DFT results

Crystal; Space group; Case; experiment; Method; Remark; Result
LiInC12; P6/mmm; -; -; MACE-MPA-0 (machine-learned potential); "doubtful: it relaxed to a cell whose proportions differ from the given one's by over 8%; without LO-TO splitting"; top zone-centre optical mode 1400 cm⁻¹
ordered Hf0.2Zr0.8Se2; I4/m; -; -; GGA-PBE; doubtful; D(E) averaged from about 0.4 eV below to about 0.4 eV above E_F 0.384 states/eV per atom
lithium silver cobalt oxide (LiAgCo2O4); C2/m; -; -; GGA-PBEsol; -; V/N 9 Å³/atom
B2 PdAl; Pm-3m; -0.5% biaxial strain parallel to (110); unstrained PdAl (cubic, Pm-3m): density = 7.812 g/cm³ (phase stable above 1128 K, X-ray); GGA-PBE; -; "density 7.650 g/cm^3; average nearest-neighbor distance 2.651 angstrom; distance from aluminum to the closest atom in its first coordination shell 2.651 angstrom; longest Al bond length in the first coordination shell 2.668 angstrom; lattice strain perpendicular to the (110) planes 0.454 %"
lutetium zinc tin carbide (Lu6ZnSnC2); P4/mmm; -; -; WC; doubtful: it includes the strain energy of another functional's geometry; formation energy per atom -0.5 eV atom⁻¹
intermetallic Ti3Pb; P6_3/mmc; keeping the Ti3Al lattice; -; DFT-LDA; -; D(E) averaged from about 0.2 eV below to about 0.2 eV above E_F 0.988 states/eV per atom
Ga3AlN4; Cm; -3% biaxial strain in the (010) plane; -; GGA-PBE; -; "ΔE vs. the undeformed cell 24.36 meV/atom; average in-plane stress (tensile positive) -11.29 GPa"
MnCdPI; P3m1; keeping the MnNiPI lattice; -; GGA-PBE; -; theoretical bandgap 0.0 eV